DFT results

| formula | case | theory | remark | quadrupole coupling C_Q of ²H [MHz] | field-gradient asymmetry η |
|---|---|---|---|---|---|
| a-InGaZnO$_{4}$ | H atom (neighbours In at 1.81 Å (which has 3 O), In at 2.21 Å (5 O); nearest O at 2.70 and 2.77 Å) at an O vacancy holding one H (charge +1; as H on metal; the missing O was bonded to 3 In and 1 Zn; nearest metals In at 2.1 Å, In at 2.3 Å, In at 2.4 Å, Zn at 2.4 Å and Zn at 3.0 Å) | LAK on r2SCAN geometries | such values missed their lab check, which had only other elements; a learned potential made the glass | 0.051 | 0.14 |